First-principles data

r²SCAN on r²SCAN+rVV10 geometries gives a free-standing (100)-cut membrane of rutile-structured TiO₂ (P42/mnm) comprising 6 cationic layers (2×2 cell, with 3 × (O replaced by 2 F) on each face per 54 Å² cell) (remark: not checked against measurements; these methods wrongly put other TiO2 phases below rutile) an energy relative to the bulk rutile (P42/mnm) phase and free HF and H2O at 0 K of -128.1 meV per cation.